Calculations on the aluminum gallium arsenide Al3GaAs4 in Pm-3m with SCAN (remark: doubtful) yield an E_mix (ref. AlAs and GaAs, both Fm-3m) of -0.145 meV atom⁻¹.
Calculations on the aluminum gallium arsenide AlGa3As4 in Pm-3m with SCAN yield an E_mix (ref. AlAs and GaAs, both Fm-3m) of 2.705 meV atom⁻¹.